According to r²SCAN, an atomically thin sheet of tetragonal Nb5Se2 (space group I4/mmm) (2 layers thick) has a work function of 4.10 eV. At the r²SCAN level, the (11-20) surface of trigonal Al2InP2Sb (space group P3m1) (film thickness 4.1 Å) shows an IP of 5.76 eV. According to HSE, a bismuth-for-antimony substitution (next to 2 B and 2 Ga) in monoclinic Ga4BAs3Sb2 (space group Cm) (1 in every 10 substituted) has a calculated maximum gap around the Fermi energy of 0.919 eV and a calculated energy gap between occupied and unoccupied states of 0.919 eV. At the EV93 level, triclinic Mo2VS4 (space group P-1) shows an average DOS within approximately ±0.4 eV of the Fermi level of 0.463 states/eV per atom and a maximum site-projected spin moment of 1.783 Bohr magnetons. According to vdW-DF-cx, the (110) surface of ScPdCuSn (space group F-43m) (9.1 Å film) has an average DOS within approximately ±0.2 eV of the Fermi level of 0.506 states/eV per atom. According to GAM, the (110) surface of tetragonal AlMoTaTi (space group P4mm) (film thickness 9.2 Å) has a work function of 4.69 eV. According to r²SCAN, the (100) surface of tetragonal Zn2MgTe3 (space group I-4m2) (film thickness 10.9 Å) has a specific surface energy of 0.33 J m⁻². According to r²SCAN, the (100) surface of orthorhombic CeYbSe3 (space group Cmcm) (film thickness 4.0 Å) (remark: 4f levels left out) has a conduction band minimum below the vacuum level of 5.32 eV. According to GGA-PBEsol, monoclinic ordered Rb0.2Na0.8I (space group C2/m) has a bulk modulus B of 15 GPa. According to LDA, the (11-20) surface of rhombohedral Ga2In3P4Sb (space group R3m) (film thickness 8.2 Å) has a conduction band minimum below the vacuum level of 4.17 eV. According to r²SCAN, the (110) surface of orthorhombic BiInCuCo (space group Pmc21) (film thickness 6.4 Å) has a work function of 4.06 eV. According to r²SCAN, half-Heusler RuZrSb has a mean atomic volume of 21.0 A^3/atom. At the r²SCAN level, a neutral oxygen vacancy defect (next to 1 Si and 2 Ti) in orthorhombic Ti2ZrSiO8 (space group Cmmm) (simulation box of 48 atoms) shows a net spin magnetisation per cell of 0.000 Bohr magnetons. According to r²SCAN, a sodium-for-lithium substitution in monoclinic Nb3LiO8 (space group Cm) (1 in every 4 substituted) has a cell parameter a of 13.04 Å, a b lattice parameter of 3.834 Å, a unit-cell edge length c of 6.785 Å, an average distance from the dopant site to its 4 nearest neighbors of 2.247 Å and a per-atom volume change ΔV/V0 of 1.322 %. According to r²SCAN+rVV10, Hf6Zn7 (space group R-3m) has an average DOS within approximately ±0.4 eV of the Fermi level of 0.784 states/eV per atom. According to r²SCAN+D3(BJ), monoclinic N2SI2 (space group P21/c) has a cell parameter a of 5.746 Å, a b lattice parameter of 12.46 Å, a unit-cell edge length c of 8.090 Å, a calculated density of 3.671 g cm⁻³, a mean NN distance of 1.755 Å and a lattice parameter β (conventional cell) of 101.3 deg. At the r²SCAN+rVV10 level, the (110) surface of tetragonal AgRuScY (space group P4mm) (film thickness 7.0 Å) (remark: doubtful: it includes the strain energy of another functional's geometry) shows a specific surface energy of 1.58 J m⁻². At the GGA-PBEsol level, Rh5Ni4 (space group I4/mmm) shows a transverse elastic wave velocity in the polycrystal of 3.239 km s⁻¹ and a Debye temperature from elastic constants of 466.9 K. According to r²SCAN, the (110) surface of tetragonal Au3TiMg2 (space group P4/mmm) (film thickness 8.9 Å) (remark: doubtful) has a spin polarisation near the Fermi level of 13.30 %. At the r²SCAN level, hexagonal CuPd3 (space group P63/mmc) shows a mean atomic volume of 14.2 A^3/atom. At the LDA level, a neutral gallium vacancy defect (site 3 of 3) in monoclinic Al2Ga3As4Sb (space group Cm) (simulation box of 30 atoms) shows a calculated energy gap between occupied and unoccupied states of 0.000 eV. According to WC, the (001) surface of SiSn (space group P4322) (11.9 Å film, hydrogen-capped) has a conduction band minimum below the vacuum level of 3.78 eV. According to r²SCAN-L, tetragonal MoTaN (space group P4/nmm) has a calculated bandgap of 0.00 eV. According to HSE, the (010) surface of Al3P2Sb (space group Imm2) (12.1 Å film) has a specific surface energy of 0.97 J m⁻².